| Formula | Symmetry | Method | Result |
|---|---|---|---|
| BaCa<sub>4</sub>Zn | P4/mmm, No. 123 | r2SCAN | absorptive part of the interband relative permittivity at 0.5 eV 53; absorptive part of the interband relative permittivity at 0.75 eV 40; absorptive part of the interband relative permittivity at 1 eV 29; absorptive part of the interband relative permittivity at 1.25 eV 20; absorptive part of the interband relative permittivity at 1.5 eV 15; absorptive part of the interband relative permittivity at 2 eV 6.6 |
| LaScAg<sub>2</sub> | P4/mmm, No. 123 | r2SCAN | absorptive part of the interband relative permittivity at 3 eV 8.2; absorptive part of the interband relative permittivity at 5 eV 5.5 |
| La<sub>6</sub>Mg<sub>2</sub>FeCo | R3m, No. 160 | r2SCAN | absorptive part of the interband relative permittivity at 3 eV 13; absorptive part of the interband relative permittivity at 5 eV 4.5 |
| IrB | P4/nmm, No. 129 | r2SCAN | absorptive part of the interband relative permittivity at 0.5 eV 9.1; absorptive part of the interband relative permittivity at 0.75 eV 14; absorptive part of the interband relative permittivity at 1 eV 30; absorptive part of the interband relative permittivity at 1.25 eV 36; absorptive part of the interband relative permittivity at 1.5 eV 40; absorptive part of the interband relative permittivity at 2 eV 23 |
| Mg<sub>14</sub>GaAl | P-6m2, No. 187 | r2SCAN | absorptive part of the interband relative permittivity at 0.5 eV 157; absorptive part of the interband relative permittivity at 0.75 eV 149; absorptive part of the interband relative permittivity at 1 eV 66; absorptive part of the interband relative permittivity at 1.25 eV 51; absorptive part of the interband relative permittivity at 1.5 eV 33; absorptive part of the interband relative permittivity at 2 eV 12 |
| Pd<sub>2</sub>AgSb | Fm-3m, No. 225 | r2SCAN | absorptive part of the interband relative permittivity at 0.5 eV 68; absorptive part of the interband relative permittivity at 0.75 eV 30; absorptive part of the interband relative permittivity at 1 eV 17; absorptive part of the interband relative permittivity at 1.25 eV 11; absorptive part of the interband relative permittivity at 1.5 eV 7.5; absorptive part of the interband relative permittivity at 2 eV 6.5 |
| Hf<sub>2</sub>ZrSb | Cmcm, No. 63 | r2SCAN | absorptive part of the interband relative permittivity at 3 eV 13; absorptive part of the interband relative permittivity at 5 eV 11 |
| Sr<sub>2</sub>Pd<sub>2</sub>Bi | C2/c, No. 15 | r2SCAN+rVV10 | absorptive part of the interband relative permittivity at 0.5 eV 43; absorptive part of the interband relative permittivity at 0.75 eV 19; absorptive part of the interband relative permittivity at 1 eV 18; absorptive part of the interband relative permittivity at 1.25 eV 21; absorptive part of the interband relative permittivity at 1.5 eV 19; absorptive part of the interband relative permittivity at 2 eV 14 |
| LaGaAl | P-6m2, No. 187 | r2SCAN | absorptive part of the interband relative permittivity at 0.5 eV 9.2; absorptive part of the interband relative permittivity at 0.75 eV 12; absorptive part of the interband relative permittivity at 1 eV 14; absorptive part of the interband relative permittivity at 1.25 eV 18; absorptive part of the interband relative permittivity at 1.5 eV 20; absorptive part of the interband relative permittivity at 2 eV 15 |
| LaSe<sub>2</sub> | I4/mmm, No. 139 | r2SCAN+rVV10 | absorptive part of the interband relative permittivity at 3 eV 3.5; absorptive part of the interband relative permittivity at 5 eV 9.6 |
| Mg<sub>4</sub>PtAu | R-3m, No. 166 | r2SCAN | absorptive part of the interband relative permittivity at 3 eV 4.1; absorptive part of the interband relative permittivity at 5 eV 2.8 |
| TaPdPt | Ama2, No. 40 | r2SCAN | absorptive part of the interband relative permittivity at 3 eV 25; absorptive part of the interband relative permittivity at 5 eV 12 |
| ZrWRh<sub>6</sub> | P4/mmm, No. 123 | r2SCAN | absorptive part of the interband relative permittivity at 0.5 eV 21; absorptive part of the interband relative permittivity at 0.75 eV 40; absorptive part of the interband relative permittivity at 1 eV 47; absorptive part of the interband relative permittivity at 1.25 eV 40; absorptive part of the interband relative permittivity at 1.5 eV 45; absorptive part of the interband relative permittivity at 2 eV 45 |
| Pd6As | P4/mmm | r2SCAN | absorptive part of the interband relative permittivity at 3 eV 14; absorptive part of the interband relative permittivity at 5 eV 5.0 |
| TlHfH<sub>2</sub>Cl<sub>8</sub> | C2/m, No. 12 | r2SCAN+rVV10 | absorptive part of the interband relative permittivity at 3 eV 0.97; absorptive part of the interband relative permittivity at 5 eV 1.7 |
| Ca5Cu2Ag | I4/mcm | r2SCAN | absorptive part of the interband relative permittivity at 3 eV 3.2; absorptive part of the interband relative permittivity at 5 eV 3.0 |
| Mn<sub>2</sub>FeSi | F-43m, No. 216 | r2SCAN | absorptive part of the interband relative permittivity at 3 eV 25; absorptive part of the interband relative permittivity at 5 eV 9.8 |
| MgRhPtSn | I-4m2 | r2SCAN | absorptive part of the interband relative permittivity at 3 eV 13; absorptive part of the interband relative permittivity at 5 eV 8.0 |
| Y<sub>5</sub>PSe<sub>4</sub> | I4/mmm, No. 139 | r2SCAN | absorptive part of the interband relative permittivity at 3 eV 2.7; absorptive part of the interband relative permittivity at 5 eV 7.4 |
| AgZn<sub>2</sub>Al | Pmm2, No. 25 | r2SCAN | absorptive part of the interband relative permittivity at 0.5 eV 81; absorptive part of the interband relative permittivity at 0.75 eV 77; absorptive part of the interband relative permittivity at 1 eV 72; absorptive part of the interband relative permittivity at 1.25 eV 56; absorptive part of the interband relative permittivity at 1.5 eV 49; absorptive part of the interband relative permittivity at 2 eV 32 |
| Y<sub>2</sub>PdAl | P4/mmm, No. 123 | r2SCAN | absorptive part of the interband relative permittivity at 0.5 eV 62; absorptive part of the interband relative permittivity at 0.75 eV 43; absorptive part of the interband relative permittivity at 1 eV 35; absorptive part of the interband relative permittivity at 1.25 eV 25; absorptive part of the interband relative permittivity at 1.5 eV 21; absorptive part of the interband relative permittivity at 2 eV 17 |
| Ba<sub>2</sub>Pt<sub>3</sub>ZnGa<sub>4</sub> | P-4m2, No. 115 | r2SCAN | absorptive part of the interband relative permittivity at 3 eV 7.8; absorptive part of the interband relative permittivity at 5 eV 6.1 |
| D0c Pt<sub>3</sub>Al | - | r2SCAN | absorptive part of the interband relative permittivity at 0.5 eV 29; absorptive part of the interband relative permittivity at 0.75 eV 77; absorptive part of the interband relative permittivity at 1 eV 36; absorptive part of the interband relative permittivity at 1.25 eV 22; absorptive part of the interband relative permittivity at 1.5 eV 20; absorptive part of the interband relative permittivity at 2 eV 30 |
| Sc2Pt2Al | C2/c | r2SCAN | absorptive part of the interband relative permittivity at 3 eV 11; absorptive part of the interband relative permittivity at 5 eV 9.1 |
| Mg<sub>5</sub>Au<sub>6</sub>Zn | Immm, No. 71 | r2SCAN | absorptive part of the interband relative permittivity at 3 eV 2.9; absorptive part of the interband relative permittivity at 5 eV 2.8 |
| Ti<sub>2</sub>AsSe<sub>2</sub> | R-3m, No. 166 | r2SCAN+rVV10 | absorptive part of the interband relative permittivity at 3 eV 15; absorptive part of the interband relative permittivity at 5 eV 6.2 |
| La<sub>2</sub>MgPd<sub>4</sub>P<sub>3</sub> | P-4m2, No. 115 | r2SCAN | absorptive part of the interband relative permittivity at 3 eV 12; absorptive part of the interband relative permittivity at 5 eV 7.4 |
| TaFeRh<sub>2</sub> | P4/mmm, No. 123 | r2SCAN | absorptive part of the interband relative permittivity at 3 eV 28; absorptive part of the interband relative permittivity at 5 eV 9.8 |
| AgSn<sub>2</sub>GeAs<sub>4</sub> | I-42m, No. 121 | r2SCAN+rVV10 | absorptive part of the interband relative permittivity at 0.5 eV 10; absorptive part of the interband relative permittivity at 0.75 eV 11; absorptive part of the interband relative permittivity at 1 eV 3.6; absorptive part of the interband relative permittivity at 1.25 eV 1.5; absorptive part of the interband relative permittivity at 1.5 eV 3.7; absorptive part of the interband relative permittivity at 2 eV 11 |
| HfZrAuC | R3m, No. 160 | r2SCAN | absorptive part of the interband relative permittivity at 3 eV 10; absorptive part of the interband relative permittivity at 5 eV 8.3 |
| Tm3Ni6Ga2 | Im-3m | r2SCAN | absorptive part of the interband relative permittivity at 0.5 eV 88; absorptive part of the interband relative permittivity at 0.75 eV 68; absorptive part of the interband relative permittivity at 1 eV 35; absorptive part of the interband relative permittivity at 1.25 eV 25; absorptive part of the interband relative permittivity at 1.5 eV 27; absorptive part of the interband relative permittivity at 2 eV 27 |
| Ca<sub>2</sub>Cu<sub>15</sub>Ag<sub>2</sub> | R-3m, No. 166 | r2SCAN | absorptive part of the interband relative permittivity at 0.5 eV 64; absorptive part of the interband relative permittivity at 0.75 eV 34; absorptive part of the interband relative permittivity at 1 eV 35; absorptive part of the interband relative permittivity at 1.25 eV 24; absorptive part of the interband relative permittivity at 1.5 eV 11; absorptive part of the interband relative permittivity at 2 eV 7.7 |